First-principles data

[r2SCAN] ditantalum pentoxide [Cmmm], substitutional chlorine on the oxygen site (site 3 of 3), 1-in-20 replacement: substitution energy = 3.66 eV
[HSE06] GaInAs2 [P3m1], neutral interstitial arsenic, 36-atom simulation cell: calculated gap between filled and empty levels = 0.161 eV, largest spin moment on one atom = 0.137 μB